crystal & space group & case & theory & remark & result \\
\hline
gas-phase dissociation GaMe2(NiPr2)⁺ → GaMe2 + NiPr2⁺ (rearranged) & - & - & ωB97M-V//ωB97X-D3(BJ) & not checked against measurements & dissociation energy at 0 K 1.43 eV \\
4H-silicon carbide & P6$_3$mc, no. 186 & O$_\text{C}$-O$_\text{C}$ complex, 4H polytype, charge 0, on the C site with 4 Si at 1.88 to 1.90 Å, atom: O with 3 Si at 1.78 to 1.88 Å, part of the defect & DFT-r2SCAN & - & Bader charge of O (ground state) -1.67 e \\
hydrogenated amorphous silicon carbonitride (a-SiCN:H, 39 at.% H, Si$_{36}$N$_{22}$C$_{28}$H$_{54}$ cell) & - & reaction Si-N + HBr → Si-Br + H-N of one molecule with one Si-N bond, attack on Si with 1 H, 1 N and 2 C ligands, at one bond of length 1.76 Å selected for a low TS, leaving N bridging 3 Si at 112° and 128° relative to the bond & r2SCAN+rVV10 & not checked against measurements; the glass is a bond-switching model; the molecule is no longer intact at the start & energy of the molecule beside the bond before it reacts (relative to the free gas and the empty glass) -0.59 eV \\
otherwise H-covered Si(001)-(2×1) with SB steps (rebonded) & - & reaction GeH2(g) → GeH2* (addition to dangling bonds; the Ge atom bridges the two sites) at the two atoms of the upper terrace's last dimer (bare Si and bare Si), 4.73 nm² slab cell & HSE06-D3(BJ)//r2SCAN+rVV10 & not checked against measurements & reaction energy (from the separated reactants to the product) -3.16 eV \\